According to PBE, Y₂GaBN₄ [P3m1] (at 3 GPa) has a mean electron mass of 0.16 electron masses.
According to rSCAN, ordered CdGa₀.₅In₁.₅O₄ [R-3m] has a calculated band gap of 1.57 eV.
At the LDA level, CdTaVO₆ [P-1] shows a volume of 12.2 Å³ per atom.
At the GLLB-SC level, SnSi₂Ge₃ [C222] (-1% biaxial strain in the (001) plane) shows a calculated smallest direct gap of 0.596 eV.
According to PBE, gamma-copper(I) iodide [F-43m] (at 8 GPa) has a static permittivity of 7.2. Measurements on CuI (F-43m) at ambient pressure find a static permittivity of 6.5.
At the PET-MAD-S 1.6 (machine-learned potential) level, ordered Ta₀.₅Nb₀.₅Co₃ [P-6m2] (-2.4% biaxial strain in the (0001) plane) shows an energy relative to the unstrained cell of 21.67 meV/atom and a mean in-plane stress, positive in tension of -13.10 GPa.
According to r²SCAN, CoNi3Si4 [R3] has a density of states within about 0.2 eV of the Fermi level of 0.264 states/eV per atom.
According to r²SCAN, ordered ZnS₀.₂₅Se₀.₂₅Te₀.₅ [P-42m] has a mean electron mass of 0.14 electron masses.
According to EAM (force field), Fe₉Pt₂Ni [P4/mmm] (remark: doubtful: it relaxed to a cell whose proportions differ from the given one's by over 8%) has an elastic constant C44 of 125.1 GPa, a Poisson's ratio (Hill average) of 0.322, a longitudinal speed of sound in a polycrystal of 5.290 km/s, a transverse speed of sound in a polycrystal of 2.711 km/s and an elastic Debye temperature of 400.0 K.
At the PBE level, lanthanum fluoride [Pm-3m] shows a calculated band gap of 6.84 eV. In the lab, LaF3 (P-3c1) shows a band gap of 9.7 eV.
At the PBE level, Pb₆S₅Se [P-3m1] (remark: doubtful: the gap is so narrow that the bands may be inverted) shows a mean electron mass of 0.12 electron masses.
At the MACE-MPA-0 (machine-learned potential) level, Fe₅Pd₃Pt₂ [R-3m] shows a volume of 14.4 Å³ per atom.